DFT results

Task: estimate the r²SCAN+rVV10 result for ordered Hg0.5Zn0.5Te (Pmn21).
Answer: cell volume per atom 31.2 A^3/atom

Task: estimate the r²SCAN result for ScRu2P2 (I4/mmm).
Answer: cell volume per atom 14.7 A^3/atom

Task: estimate the r²SCAN result for Ni15PdSb4 (P4/mmm).
Answer: cell volume per atom 12.4 A^3/atom

Task: estimate the r²SCAN result for Sc2NiIr5B2 (P4/mbm).
Answer: cell volume per atom 13.1 A^3/atom